DFT results

Na2IrCuH6 (P-3m1) was studied in DFT (r2SCAN), where its binding energy per atom relative to free atoms (SOC included) equals 2.95 eV per atom.